## bare Ru(0001) vs. a-SiO2 (4.1 OH/nm²), initial uptake of (1-ethyl-1,4-cyclohexadiene)(ethylbenzene)ruthenium after the inhibitor butylphosphonic acid (100 Pa; a layer with a one-molecule gap in each cell wherever it stays), p_precursor = 10 Pa
transition-state theory on optB88-vdW//r2SCAN+rVV10 (no better than guessing on published processes) results
remark: r2SCAN+rVV10 missed its lab check on sticking probabilities; first steps on ideal surfaces, not a film's selectivity; one patch of a glass that a learned potential made; the limits are for a further step that takes 1 s or no time; the reference surface relaxed to a lower form; the slab has a lower form; this approach missed its lab check on selectivity; uptake on Ru(0001) may be too low; uptake on SiO2 is rough
lower estimate of log10 of the relative uptake rate, Ru(0001) vs. SiO2, at T = 150 °C: -47.1
lower estimate of log10 of the relative uptake rate, Ru(0001) vs. SiO2, at T = 250 °C: -27.8
orders of magnitude by which uptake on Ru(0001) is faster than on SiO2 at 150 °C, upper limit: -22.8
orders of magnitude by which uptake on Ru(0001) is faster than on SiO2 at 250 °C, upper limit: -19.3

## amorphous phase of In-Ga-Zn-O with 1:3:6 cation stoichiometry, O atom (bonded to 1 Ga and 3 Zn; 3.24 Å from the defect) at interstitial H (charge +1; as a hydroxyl; nearest metals Zn at 2.4 Å, Zn at 2.5 Å, Zn at 2.7 Å, Ga at 2.9 Å and In at 2.9 Å)
LAK on r2SCAN geometries results
remark: such values missed their lab check; a learned potential made the glass; the sign means little, as η is near 1
¹⁷O quadrupole coupling C_Q (eQV_zz/h): 3.42 MHz

## O interstitial in amorphous In-Ga-O (In:Ga = 2:1), site forming a peroxide in charge state 0, one O bonded to Ga (1.98 Å) and In (2.26 Å), the other to two In (2.22 and 2.24 Å)
HSE06 results
remark: a learned potential made the glass; not checked against measurements, and a related check on crystals missed; one site in one model
trap level E_t − E_v (0/-2): 1.65 eV

## dissociation step CH2C(CH2)CH2O(ad) → C(CH2)3(ad) + O(ad) on the Ru(10-11) facet, tmm: trimethylenemethane
harmonic transition-state theory on r2SCAN+rVV10//rev-vdW-DF2 results
remark: the same calculation in rev-vdW-DF2 missed its lab check on barriers
log10 of the forward rate constant in s⁻¹ at 200 °C: 6.3
log10 of the forward rate constant in s⁻¹ at 300 °C: 7.6
log10 of the forward rate constant in s⁻¹ at 400 °C: 8.5
log10 of the reverse rate coefficient in s⁻¹ per surface site at 300 °C, for unit coverages of the reacting species: -2.9